First-principles data

Formula  Space group  Method  Remark  Result  experiment
schafarzikite (FeSb2O4)  -  revPBE  -  highest phonon frequency as q → 0 including the nonanalytic term 669 cm⁻¹  -
SbSeI  Pnma  r2SCAN+rVV10  -  highest phonon frequency as q → 0 including the nonanalytic term 223 cm⁻¹  -
tetragonal BiOBr  P4/nmm  r²SCAN  -  highest phonon frequency as q → 0 including the nonanalytic term 522 cm⁻¹  -
calcite-type FeBO3  -  B3LYP  -  highest phonon frequency as q → 0 including the nonanalytic term 1358 cm⁻¹  -
Ta3N5  Cmcm  HSE06  -  highest phonon frequency as q → 0 including the nonanalytic term 979 cm⁻¹  -
ZnTe  F-43m  r2SCAN+rVV10  -  highest phonon frequency as q → 0 including the nonanalytic term 208 cm⁻¹; ωLO(q → 0) 208 cm⁻¹  zone-centre LO phonon = 206 cm⁻¹ (zincblende, single crystal, 298 K, Raman scattering)
CdSiP2  I-42d  r2SCAN+D4  -  highest phonon frequency as q → 0 including the nonanalytic term 510 cm⁻¹  -
manganosite (MnO)  -  revPBE+D3  D3 may have made this false  highest phonon frequency as q → 0 including the nonanalytic term 431 cm⁻¹; ωLO(q → 0) 431 cm⁻¹  zone-centre LO phonon = 552 cm⁻¹ (infrared reflectivity oscillator fit)
1T-ZrS2  -  revPBE+D3  -  highest phonon frequency as q → 0 including the nonanalytic term 351 cm⁻¹  -
rock-salt CaO  Fm-3m  r2SCANh  -  highest phonon frequency as q → 0 including the nonanalytic term 576 cm⁻¹; ωLO(q → 0) 576 cm⁻¹  zone-centre LO phonon = 570 cm⁻¹ (rocksalt)
Cu2ZnSnSe4  I-42m  revPBE  the same as without the splitting, since it is a metal in revPBE  highest phonon frequency as q → 0 including the nonanalytic term 208 cm⁻¹  -
zircon-type YbVO4  -  PBEsol  the same as without the splitting, since it is a metal in PBEsol  highest phonon frequency as q → 0 including the nonanalytic term 891 cm⁻¹  -
wurtzite CdS  -  PBE  -  highest phonon frequency as q → 0 including the nonanalytic term 280 cm⁻¹  zone-centre LO phonon = 305 cm⁻¹ (wurtzite, A1, approximate)
Bi2Mo2O9  P21/c  HSE06+D3  D3 may have made this false  highest phonon frequency as q → 0 including the nonanalytic term 966 cm⁻¹  -
alpha-CsCl  Pm-3m  revPBE+D3  -  highest phonon frequency as q → 0 including the nonanalytic term 148 cm⁻¹; ωLO(q → 0) 148 cm⁻¹  zone-centre LO phonon = 165 cm⁻¹ (CsCl type, infrared reflectivity oscillator fit)
scheelite SrWO4  -  r2SCAN0  -  highest phonon frequency as q → 0 including the nonanalytic term 975 cm⁻¹  -